Calculations on Se-doped 3C-SiC (F-43m) with 6.25% of the C sites substituted (3.0×10²¹ cm⁻³) (periodic neutral impurities, r2SCAN lattice of the undoped host) with r2SCAN meta-GGA (remark: the same calculation in HSE06 missed its lab check) yield a relative change in optical effective mass due to spin-orbit coupling for the undoped host with rigid bands at the same electron density of 0.0 %.